Calculated properties

| compound | symmetry | system | method | d(B–As) of the most stretched bond at compressive strain εc = 0% [angstrom] | d(B–As) of the most stretched bond at compressive strain εc = 0.8% [angstrom] | d(B–As) of the most stretched bond at compressive strain εc = 2% [angstrom] | d(B–As) of the most stretched bond at compressive strain εc = 4% [angstrom] | d(B–As) of the most stretched bond at compressive strain εc = 6% [angstrom] | d(B–As) of the most stretched bond at compressive strain εc = 8% [angstrom] |
|---|---|---|---|---|---|---|---|---|---|
| BAs | F-43m | in compression along [111], other stresses relaxed | r2SCAN meta-GGA | 2.072 | 2.071 | 2.068 | 2.063 | 2.060 | 2.056 |